Simulation summary

We ran r²SCAN on Li₃Y₃ZrO₈ (space group C222, No. 21) and found that its energy offset between the first and second valence bands is 0.08 eV.

We ran r²SCAN on CeIrGe₃ (space group I4mm, No. 107) and found that its magnetic moment per atom is 0.0 Bohr magnetons per atom.

When Y₇Pt₂S₂ (space group Imm2, No. 44) is calculated with r²SCAN, the G-modulus is 34.3 GPa, the tensile modulus is 87.8 GPa, the Poisson ratio is 0.28, the crystal density is 6.60 g/cm^3, the incompressibility K is 64.1 GPa and the universal anisotropy factor AU is 0.47.

We ran r²SCAN on LaZn₅ (space group Cmmm, No. 65) and found that its real permittivity ε′ at 633 nm is -17 and its imaginary part of the dielectric constant at a wavelength of 633 nm is 27.